Calculated properties

non-crystalline In–Ga–Zn oxide with [In]:[Ga]:[Zn] = 5:1:3, O atom (bonded to 2 In and 2 Ga; to 1 In and 2 Ga without the defect; 3.65 Å from the defect) at an O vacancy holding two H (charge +2; as one H on metal and a hydroxyl; the missing O was bonded to 2 In and 2 Zn; nearest metals In at 1.9 Å, Zn at 2.1 Å, Zn at 2.2 Å, In at 2.6 Å and Zn at 3.7 Å) by LAK on r²SCAN geometries (remark: such values missed their lab check; a learned potential made the glass) => ¹⁷O quadrupole coupling constant (C_Q) 4.04 MHz
GaP (F-43m) at a substitutional Si doping level of 7.7×10²⁰ cm⁻³ (P-site dopant fraction x = 3.12%), periodically doped with neutral impurities, r2SCAN cell parameters from before doping by r²SCAN (remark: not checked against measurements) => Δ(E_V − E_F) due to SOC for the undoped host with rigid bands at the same hole concentration p 0.026 eV
SiO2 on strained Si0.5Ge0.5(001), lattice-matched in-plane to Si, Si dangling bond (backed by two Si and one Ge, a centre of the Pb family) with added F near the interface, located in Si0.5Ge0.5, interface 1 at a distance of 0.9 Å by r²SCAN (remark: one site in one model; shallow levels aren't counted; a lower structure may be missing) => charge state stable throughout the band gap of Si0.5Ge0.5 0.00 e
Ga-Zn-O in the amorphous phase (Ga:Zn at. ratio 1:2), Zn atom (bonded to 3 O and 1 H; to 4 O without the defect; 1.66 Å from the defect) at an O vacancy holding one H (charge +1; as H on metal; the missing O was bonded to 1 Ga and 3 Zn; nearest metals Zn at 1.8 Å, Zn at 1.9 Å, Zn at 2.8 Å, Ga at 3.0 Å and Zn at 3.2 Å) by r²SCAN (remark: not checked against measurements; a learned potential made the glass; includes a lasting rearrangement of the glass; without the cell's charged background, about 0.2 eV higher per unit of positive charge; with the core hole its sign may differ) => Zn 1s binding energy shift without final-state effects, relative to the Zn average in the defect-free film 0.82 eV, ΔE_B(Zn 1s, initial state) with respect to the same site in the defect-free cell 0.52 eV
N2 adsorption on clean P4_2/mnm TiO2(110), non-dissociative adsorption, θ = 0.87 nm⁻² by RPBE-D3//r²SCAN+rVV10 (remark: depends on the slab's thickness) => adsorption energy (negative if bound) -0.24 eV
SiH3SiH2* dissociation to SiH3* and SiH2* on the Si-terminated Mo3Si(110) surface at a precoverage of 4.4 Cl nm⁻², surface cell area 1.35 nm² by optB88-vdW//rev-vdW-DF2 (remark: the same calculation in rev-vdW-DF2 missed its lab check on clean surfaces' barriers; the layer rearranges into a higher form than its reference, and a lower one may exist; an adsorbate has partly split; an adsorbed state may be short-lived) => activation energy (E_a) relative to the adsorbed reactant state 0.31 eV
InN(10-10) surface without adsorbates, reaction N2H4(g) → NH2* + NH2* (dissociative adsorption; NH2 goes to the N atom and NH2 to the In atom) at two top atoms that face each other across a trough (bare In and bare N), 1.61 nm² surface cell by r²SCAN+rVV10 (remark: not checked against measurements) => ΔE_ads before reaction (negative if bound) -1.92 eV, reaction energy with the separated reactants as the zero of energy, to the product -2.00 eV
m-Hf0.5Zr0.5O2 (-111) slab in vacuum (P21/c, 6 cation layers), Hf and Zr in alternate planes, with 2 H2O taken up on each face, doped with 1 Si for Hf per 44 Å² cell, dopants in the middle layers by r²SCAN+rVV10 (remark: not checked against measurements) => average effective coordination number (ECN) of silicon atoms 4.0, ⟨d_bond⟩ of Si 1.670 angstrom, average net Bader charge per Si atom 3.19 e, mean change in the vectors of bonds distant from the dopant sites 0.05 angstrom
gas-phase protolysis ScCp2Cl + HCOOH → Sc(HCOO)CpCl + CpH by PBE0-D3(BJ)//ωB97X-D3(BJ) (remark: the same calculation in ωB97M-V missed its lab check on activation energies) => H(TS) − H(separated reactants) at 298 K on the singlet (S = 0) surface -22.7 kJ mol⁻¹
Ti segregated to the coincidence interface between Cu(111) and Al-terminated wurtzite AlN(0001), interfacial solute density of one atom per 0.72 nm², 13:9 surface cells in coincidence at 13.9°, AlN side strained by -2.2% and -2.2% by r²SCAN (remark: this method missed its lab check; an idealized interface, with no sites tried inside the AlN; the conductor would break within itself first; includes a transfer of charge that parted faces wouldn't have) => Rice-Wang change in work of separation per solute atom, solute on the AlN fracture surface (negative if embrittling) 1.57 eV, change in interfacial work of separation ΔW_sep per area, solute on the AlN side after fracture 0.35 J m-2
In-Ga-O in the amorphous phase (In:Ga at. ratio 1:1), Ga atom (with a share of the trapped electrons; neighbours O at 1.89, 1.90 and 1.94 Å; nearest metal In at 2.66 Å; 1.97 Å from the defect) at an O vacancy holding one H (charge -1; as H on metal; the missing O was bonded to 1 In and 2 Ga; nearest metals Ga at 2.0 Å, Ga at 2.2 Å, In at 2.3 Å, In at 2.8 Å and In at 3.5 Å) by r²SCAN (remark: a learned potential made the glass; metals trap two of the electrons, and in HSE06 such forms are almost never as stable as charge +1; includes a lasting rearrangement of the glass) => change in s-orbital occupation in the atomic sphere relative to the same atom in the defect-free structure 0.10
HfO2 in Pca21, Si on Hf's site next to Si on Hf's site, charge -1, spin 1/2, about C1 symmetry, nucleus: Si with 3 O at 1.65 to 1.69 Å, part of the defect and with the most spin by HSE06 (remark: this charge is never the stable one; the electron may be partly the host's own; the isotropic part lacks core polarization) => ²⁹Si isotropic hyperfine coupling constant -1513 MHz, ²⁹Si anisotropic hyperfine parameter b (with A∥ = a + 2b) -60.3 MHz
α-cristobalite SiO2(101) surface with 4.9 single silanol groups per nm², Mo atom (in C4H13MoN2O; bonded to 2 N and O, and to O of the surface) of the adsorbed product of the step O-Mo(NMe2)3* + H2O → O-Mo(NMe2)2(OH)* + HNMe2 (earlier: Mo(NMe2)4 binds at O-H and loses NMe2 as HNMe2), coverage = 0.61/nm2 by r²SCAN ΔSCF on r²SCAN+rVV10 geometries (remark: its lab check passed, but had no case like this; not fully relaxed in its magnetic state; its calibration, in a metal, may not carry over; the product may have lower forms; less sure for a transition metal in a compound) => binding energy E_b of the molybdenum 3d5/2 level with respect to the vacuum level of the surface without adsorbates (calibrated to one measured line) 235.08 eV
the reaction CNH2* → NH2* + C* on Si-terminated Mo5Si3(110) by rev-vdW-DF2 => C–N distance in the transition state, breaking bond 2.29 angstrom, ν_imag of the transition state (magnitude, slab frozen) 276 cm⁻¹, net charge on the adsorbate at the saddle point (Bader partitioning) -1.39 e, E_ZPE(TS) − E_ZPE(IS) -0.09 eV
1T-hafnium(IV) sulfide in P-3m1, no. 164, W interstitial by HSE06 (remark: a lower state may be missing; spin-orbit coupling matters here, and is left out; a less sure level; may be too deep; less sure for a partly filled d or f shell; a charge may not be stable; this method missed its lab check) => charge-state transition level (2+/+) under the CBM 0.17 eV, charge-state transition level (+/0) referenced to the VBM 1.85 eV, charge-state transition level (+/0) under the CBM 0.02 eV
gaseous acetaldehyde (MeCHO), C atom (bonded to H, O and C), one molecule in free space by all-electron r²SCAN ΔSCF on r²SCAN+rVV10 geometries => C 1s CLS relative to C coordinated to 4 H in an isolated CH4 molecule 3.19 eV
tetragonal (P42/nmc) Hf0.5Zr0.5O2 with La on 12.5% of the cation sites, Ti on 6.25% of the cation sites and compensating vacancies on 3.12% of the O sites, stress-free, one quasi-random Hf13Zr13La4Ti2O62 cell by HSE06 (remark: the same calculation in r2SCAN+rVV10 missed its lab check; the tetragonal cell is distorted, and is tetragonal only on average) => tr(ε^S)/3 (static, relative) 28.8, smallest eigenvalue of the static ε_r tensor at zero strain change 25.2, intermediate principal clamped static permittivity ε^S 28.5, largest principal static dielectric constant at fixed strain 32.8
nickel monoaluminide in Pm-3m, no. 221, randomly placed Ir atoms on Ni sites, mean over directions with stationary atoms, defect-to-lattice-site ratio 2.8:100, or 6% of the nickel positions by r²SCAN + Kubo-Greenwood on PBEsol geometries => ρ_0 11.5 μΩ·cm, specific residual resistivity of the defects ρ_0/c 4.1 μΩ cm per % of sites
a Si vacancy with added H near the interface of SiO2 on Si(001) (model 2), 2.7 Å into the Si from interface 1 by HSE06 (remark: one site in one model; this method missed its lab check) => Fermi energy relative to the Si VBM at which charge states 0 and -1 are equally stable 0.56 eV
gaseous MoMe(CO)3, name: tricarbonyl(methyl)molybdenum by G0W0@ωB97X-D3(BJ)//ωB97X-D3(BJ) (remark: not checked against measurements) => ionization energy of occupied level 13, counted from the highest, degenerate levels grouped 21.8 eV, ionization energy of occupied level 14, counted from the highest, degenerate levels grouped 34.3 eV
monoclinic zirconium oxide, H interstitial neighboring Nb substituting for Zr, charge +1, spin 1/2, about C1 symmetry, nucleus: Zr with 7 O at 2.05 to 2.28 Å, 3.43 Å from the atom with the most spin by PBEsol on HSE06 geometries (remark: not checked against measurements) => quadrupole interaction constant eQV_zz/h for zirconium-91 -24.2 MHz
elemental ruthenium in P63/mmc, no. 194, Al-Cl pair (Al on Ru's site and Cl off-centre on a vacant Ru site), supercell of 96 sites, pair distance 3.57 Å, ideal sites 3.79 Å apart, 2 shared host neighbours, Cl with 3 neighbouring Ru by PBEsol on rescaled r²SCAN geometries (remark: the same calculation in r2SCAN missed its lab check on indium's pairs in Cu and Ag; may include binding to the vacancy beside Cl; the interaction reaches far, so further shells and periodic images may matter) => E_bind (> 0 attractive, < 0 repulsive) -0.051 eV
hydrogen-terminated silicon (110) surface with a single hydrogen atom on every outermost silicon atom, ordered monolayer of the alkyne C10H18 (Si-H* + R-C≡CH → Si-CH=CHR*, R = octyl), 2-molecule cell, 4.79 molecules/nm² by BEEF-vdW on rev-vdW-DF2 geometries (remark: not checked against measurements) => grafting energy per molecule from the vapour onto the ungrafted surface (favourable when negative) -2.34 eV
Al(CH3)3* + CuI* → Al(CH3)3I* + Cu* on Al/Cu-terminated θ-CuAl2(101) by harmonic transition-state theory on rev-vdW-DF2 (remark: this method missed its lab check on barriers; the surface itself rearranges; no saddle was found on the path; further bonds break past the saddle) => log10(k_f/s⁻¹) at 200 °C, per site at unit coverages 10.3, log10(k_f/s⁻¹) at 300 °C, per site at unit coverages 10.9, log10(k_f/s⁻¹) at 400 °C, per site at unit coverages 11.3, log₁₀(k_−1/s⁻¹), reverse step, per site with θ = 1 for each reacting adsorbate, T = 300 °C 13.1